Calculated properties

According to r2SCAN meta-GGA, Rb3La(PO4)2 in P-3m1 has a r2SCAN gap without the coupling of 5.36 eV.